First-principles data

Compound; Symmetry; Theory; ΔE(VB1–VB2) [eV]
Sr2AgN; R-3m; r²SCAN+rVV10; 0.47